compound & case & method & remark & result \\
\hline
clean Si(001)-2×1 with its top two layers of Ge & neutral Te atom on Si's site, 2.36 nm² simulation cell & r2SCAN+rVV10 & this method missed its lab check; may include the trapping of the dopant's carrier & E_seg, 9th → 3rd layer, between dimer rows (negative if favorable) -0.96 eV; E_seg(9→6), negative = favourable -0.18 eV \\
Br-terminated Si(001)-(2×1) & neutral S atom on Si's site, 2.36 nm² simulation cell & rev-vdW-DF2//r2SCAN+rVV10 & r2SCAN+rVV10 missed its lab check & E_seg, 9th → 3rd layer, between dimer rows (negative if favorable) 0.13 eV; E_seg(9→4), inter-row site, negative = favourable 0.02 eV; E(layer 4, under a dimer row) − E(layer 9) -0.10 eV; E_seg(9→6), negative = favourable 0.00 eV; ΔE_seg (ninth layer to top layer, Br of that site removed as ½ Br2), negative if favourable 0.03 eV \\